Within HSE06 on r2SCAN geometries, an O atom (neighbours Ga at 1.77 Å (which has 4 O), Zn at 1.89 Å (3 O), Zn at 1.97 Å (4 O); 2.94 Å from the defect) at an O vacancy (charge +2; the missing O was bonded to 3 Ga; nearest metals Ga at 2.3 Å, Ga at 2.3 Å, Ga at 2.9 Å, Zn at 3.0 Å and Ga at 3.0 Å) in amorphous mixed oxide of indium, gallium and zinc in the atomic proportions 1:4:1 (remark: such values missed their lab check; a learned potential made the glass; includes a lasting rearrangement of the glass) is found to have a ¹⁷O quadrupole coupling C_Q (eQV_zz/h) of 4.98 MHz and an EFG asymmetry parameter η of 0.73.
Within HISS, a Ga vacancy near the interface of pseudomorphic Al0.5Ga0.5N on GaN(0001) (3.5 Å into the Al0.5Ga0.5N from interface 2, the N face, (000-1), of GaN against Al0.5Ga0.5N, at a site bonded to 4 N, Fermi level at the VBM of GaN, against α-Ga) (remark: one site in one model; the defect moves or rebonds away from this site; a hybrid's energy for a metal is a doubtful reference; not checked against measurements) is found to have a ΔHf (q = +4) of 5.45 eV, a ΔHf (q = +3) of 5.75 eV and a ΔHf (q = +2) of 6.93 eV.